optB86b-vdW run on Mg2RuPt9 (space group P4/mmm, No. 123), Ir_Pt defect (site 3 of 4), 1 in 18 (remark: doubtful: it includes the strain energy of another functional's geometry) finished: ΔE_sub = 0.70 eV
r2SCAN meta-GGA run on Ru2B3 (space group P63/mmc, No. 194), N_B defect (6-fold site), 1 in 24 finished: ΔE_sub = 2.64 eV
GGA-PBEsol run on Fe2Pd3Ni3 (space group Pmmm), Zn substituting for Ni (site 2 of 3), 1 in 12 finished: ΔE_sub = -0.36 eV
HSE06 hybrid DFT run on CuAuSn (space group I4/mmm, No. 139), Pd_Cu defect, 1 in 10 finished: ΔE_sub = -0.85 eV
r2SCAN meta-GGA run on Hf2TiGeO8 (space group Cmmm, No. 65), In_Ge defect, 1 in 4 finished: ΔE_sub = 1.55 eV
r2SCAN meta-GGA run on stannite-type Ag2ZnSnS4, W_Sn defect, 1 in 4 finished: ΔE_sub = 1.09 eV
optB88-vdW run on CrB4 (space group Immm, No. 71), P_B defect, 1 in 24 (remark: doubtful: it includes the strain energy of another functional's geometry) finished: ΔE_sub = 1.77 eV
HSE06 hybrid DFT run on YPdZnGe2 (space group I-4m2, No. 119), Si_Ge defect, 1 in 10 finished: ΔE_sub = -0.20 eV
SevenNet-0+D3(BJ) (machine-learned potential) run on hexagonal CrSi2, Zn_Si defect, 1 in 18 finished: ΔE_sub = 1.14 eV
SOGGA run on KCuZrSe3 (space group Cmcm), Bi substituting for Se (3-fold site), 1 in 18 (remark: doubtful: it includes the strain energy of another functional's geometry) finished: ΔE_sub = 2.64 eV
r2SCAN meta-GGA run on Ag2CuSbS4 (space group I-42m, No. 121), As_S defect, 1 in 16 finished: ΔE_sub = 1.09 eV
HSE06 hybrid DFT run on Pb4Cd2SnTe7 (space group Cm), Ga substituting for Pb (site 2 of 4), 1 in 12 (remark: doubtful: it includes the strain energy of another functional's geometry) finished: ΔE_sub = 0.80 eV
HSE06 hybrid DFT run on PtTe (space group R-3m, No. 166), Nb_Pt defect, 1 in 14 (remark: doubtful: it includes the strain energy of another functional's geometry) finished: ΔE_sub = 0.38 eV
GGA-PBEsol run on Mg2Pt (space group I4/mcm, No. 140), Mn_Mg defect, 1 in 16 finished: ΔE_sub = 1.33 eV
HSE06 hybrid DFT run on LaFeSn3 (space group I4mm), Co substituting for Fe, 1 in 5 finished: ΔE_sub = -1.51 eV
r2SCAN meta-GGA run on Cd4Zn4S7Se (space group P3m1), Cu substituting for Zn (site 3 of 4), 1 in 12 finished: ΔE_sub = 2.04 eV
DFT-LDA run on Ba2BiSbO6 (space group C2/m), Hf substituting for Bi, 1 in 4 (remark: doubtful: it includes the strain energy of another functional's geometry) finished: ΔE_sub = -5.75 eV
DFT-LDA run on TaW2MoS8 (space group Cm, No. 8), As_S defect (site 1 of 8), 1 in 32 (remark: doubtful: it includes the strain energy of another functional's geometry) finished: ΔE_sub = 2.27 eV
r2SCAN meta-GGA run on CrAlF6 (space group P-31c), Zn substituting for Al, 1 in 6 finished: ΔE_sub = 6.66 eV
HSE06 hybrid DFT run on Sn2GeSi3N8 (space group Cm, No. 8), S_N defect (site 1 of 6), 1 in 16 (remark: doubtful: it includes the strain energy of another functional's geometry) finished: ΔE_sub = 2.77 eV
r2SCAN meta-GGA run on cubic BaSnO3 (space group Pm-3m), Li substituting for Sn, 1 in 8 finished: ΔE_sub = 5.85 eV
GGA-PBEsol run on LuAuSi (space group P-6m2), In substituting for Si, 1 in 8 finished: ΔE_sub = 0.66 eV
r²SCAN+SOC run on Sr2Cu3ZnSn4 (space group C222), In substituting for Sn (site 1 of 3), 1 in 12 (remark: doubtful: it includes the strain energy of another functional's geometry) finished: ΔE_sub = -0.01 eV
GGA-PBEsol run on TaIrCoAl (space group P4mm, No. 99), Ti_Ta defect, 1 in 8 finished: ΔE_sub = -0.27 eV